## CoUP₂ in No. 129
PBEsol results
calculated band gap: 0.0 eV

## W₃Ta in No. 71, +1.5% equibiaxial strain in (100)
r2SCAN results
calculated band gap: 0.0 eV